Computed values

η-carbide-type Ni2Hf4O was studied in r2SCAN meta-GGA, where its theoretical band gap equals 0.00 eV.

Within HSE06 hybrid DFT, body-centered tetragonal zinc oxide is found to have a theoretical band gap of 2.53 eV. Experiment gives ZnO (P63mc) a band gap of 3.2 eV (300 K).

Ca7Ge2S6 (R-3m) was studied in r2SCAN+rVV10, where its theoretical band gap equals 0.00 eV.

Within r2SCAN meta-GGA, Ta4N5 (I4/m) is found to have a theoretical band gap of 0.00 eV.